YRh₄B₄ (space group P4₂/n) by r²SCAN => product of λ and the phonons' mean square energy in r2SCAN, with any correction for spin-orbit coupling 356 meV², logarithmic mean energy of the phonons that couple in r2SCAN, with any correction for spin-orbit coupling 21.0 meV
Li₃MgGeP₃ (space group Cc) by r²SCANh => volume 18.2 Å³ per atom
MnCoRhGa (space group F-43m) by r²SCAN => formation energy -0.43 eV per atom
Mn3TaO8 (space group Cmmm), gap: HSE06, wavelength: 193, thickness: 500 by an independent-particle absorption spectrum (r²SCAN, shifted to HSE06's gap) => theoretical height of the onset of absorption above the band gap 0.05 eV, refractive index at 193 nm 2.54, birefringence at 193 nm 0.316
ScZr₃MoTc₇ (space group P3m1) by r²SCAN => density 8.89 g/cm³, energy above competing phases 15 meV/atom, cohesive energy 6.20 eV/atom, states at Fermi level 0.96 per eV per atom
La3Mg2As2S2 (space group R-3m) by r²SCAN+rVV10 => least plasma energy over polarisations 1.23 eV, ratio of the second-greatest to the greatest of the three principal plasma energies 1, share of sunlight that a flat surface absorbs 53 %, transmittance of daylight through a film 200 nm thick 5 %, plasmonic quality −ε1/ε2 at 555 nm 0.00, reflectance at 555 nm 14 %
Si₇C₈P (space group F-43m) by r²SCAN => width of the clear window above the lowest plasmon 0.16 eV, width of the hyperbolic range of photon energy 0.00 eV, chroma C* 28, lightness L* 37, redness a* 24, yellowness b* -14
MgZnAl2Sb2Te2 (space group P21) by r²SCAN => shear modulus 24 GPa, Young's modulus 61 GPa
Li₂AuAlSb₂ (space group I-42d), (112)-oriented surface by r²SCAN (remark: may be polar) => surface energy 0.41 J/m²
Sc₃AsSe (space group R3m) by r²SCAN => formation energy -1.32 eV per atom
Hf₃Be₂C₄ (space group R-3m) by r²SCAN => phonon-limited resistivity at 300 K along the best direction in r2SCAN 13.11 μΩ cm, ratio of the highest to the lowest resistivity by direction in r2SCAN 1.60, phonon-limited resistivity at 77 K by Ziman's formula in r2SCAN 0.99 μΩ cm, rise of the phonon-limited resistivity with temperature at 300 K 0.528 % per K, Drude lifetime of the electrons at 300 K in r2SCAN 24.8 fs, plasma energy in r2SCAN 3.63 eV
Zr₂Nb₄In (space group I4/mmm) by PBEsol with the coupling to phonons => Sommerfeld coefficient γ 39.27 mJ/(mol K²)
TlBa2Sr2V3O12 (space group R-3m) by r²SCAN => volume 15.7 Å³ per atom
NaSrLaZn₃O₆ (space group P2₁2₁2₁), temperature: 300 by Boltzmann equation in r²SCAN => mean lattice thermal conductivity in r2SCAN at 300 K 2.43 W/(m K), lattice thermal conductivity in its worst direction at 300 K by the Boltzmann equation in r2SCAN 1.96 W/(m K), ratio of the best direction's lattice thermal conductivity to the worst's at 300 K by the Boltzmann equation in r2SCAN 1.40, mean width of the phonons, as a share of their frequency, in r2SCAN at 300 K 3.7 %, share of the lattice thermal conductivity that is tunnelling between modes at 300 K by the Boltzmann equation in r2SCAN 25.45 %
BaAg₄Cd (space group Cmmm), (100)-oriented surface by PBEsol => work function 3.69 eV
Al₆Sb₄Te₃ (space group Imm2) by r²SCAN+rVV10 => formation energy -0.34 eV per atom